Simulation summary

amorphous Ta$_2$O$_5$ with 4.7 OH/nm², reaction [C4H9S]* + MoCl5 → Cl* + [C4H9S]MoCl4 at a full inhibitor layer of butanethiol (bound by BuSH + OH* → C4H9S* + H2O; 3.1 per nm²), less one molecule per cell,, in-plane cell area 1.27 nm² by r²SCAN+rVV10 (remark: one patch of a glass that a learned potential made; the slab has a lower form) => reacting Mo-S distance at the transition state 2.41 Å, reacting Cl-Ta distance at the transition state 2.40 Å, reacting Mo-Cl distance at the transition state 3.23 Å, reacting S-Ta distance at the transition state 2.73 Å
bare W(110), reaction [C4H9S]* + MoF6 → F* + [C4H9S]MoF5* at a full inhibitor layer of butanethiol (bound by BuSH → C4H9S* + ½ H2; 6.1 per nm²), 1.48 nm² cell by r²SCAN+rVV10 => reacting Mo-S distance at the transition state 2.44 Å, reacting Mo-F distance at the transition state 2.49 Å, reacting F-W distance at the transition state 2.15 Å, reacting S-W distance at the transition state 3.06 Å